Calculated properties

Within r2SCAN+rVV10, the ligand transfer F* + AlCl(CH3)2 → Cl* + AlF(CH3)2, which hands Cl to a top Hf atom (originally bonded to 5 F and 3 O; already with 1 Cl in place of as many F) on F-covered monoclinic HfO2(-111), 18.3 F atoms/nm² (cell area 1.31 nm²) (remark: the ligand ends on another atom; the starting surface has a lower form; the surface is metastable, as it has a lower form) is found to have a Cl-Hf distance in the product between the atoms that were meant to bond of 4.20 Å.